Compound  Space group  Case  Theory  Remark  Result
HfO₂  Pca2₁, No. 29  C–Mg complex (C_O–Mg_Hf), charge +2, at a 3-fold site of O, C1 symmetry, local vibrational mode: the 3rd highest of 3  r2SCAN  its lab check passed, but had no case like this; may lie within the host's longitudinal optical band  harmonic wavenumber 804 cm-1; harmonic wavenumber (¹³C in place of ¹²C at the defect's C) 799 cm-1
(0001) surface of β-Si₃N₄ with NH₂ and NH coverages of 6.0 and 6.0 nm⁻²  -  Si atom (in Cl5H5HfN3Si2; bonded to 2 N, 2 Cl and Si) of the adsorbed product of the step Hf-N-H* + Si2Cl6 → Hf-N-Si(SiCl3)Cl2* + HCl (earlier: HfCl4 binds at N-H and loses Cl as HCl, then NH3 replaces the grafted group's Cl with NH2, releasing HCl (three times); SiCl3 = trichlorosilyl), coverage 0.67 per nm²  r2SCAN ΔSCF on r2SCAN+rVV10 geometries  not checked against measurements; the product may have lower forms  core-level Si 2p3/2 binding-energy shift (relative to Si bonded to 3 Cl and Si in gaseous Si2Cl6) -4.27 eV; initial-state part of the Si 2p3/2 shift (relative to Si bonded to 3 Cl and Si in gaseous Si2Cl6) -3.26 eV; final-state (screening) part of the Si 2p3/2 shift (relative to Si bonded to 3 Cl and Si in gaseous Si2Cl6) -1.01 eV
a-Ga₂O₃ containing one V_O  -  180-atom sample no. 7, Fermi level at the conduction band minimum, against ½O2  HISS  a learned potential made the glass; not checked against measurements; corrected for the glass's own relaxation  formation energy at the most stable site (charge +2) 3.99 eV
RuAl  Pm3̄m, No. 221  iodine trapped by the ruthenium vacancy, I next to 7 Ru and 7 Al, one Al atom moved from its own site to a site of Ru, including the vacancy's formation, I taken from I2 gas, removed Ru referred to the pure element  PBEsol on rescaled r2SCAN geometries  not checked against measurements  solution energy (without zero-point energy) 3.33 eV; solution energy (with zero-point energy from r2SCAN) 3.36 eV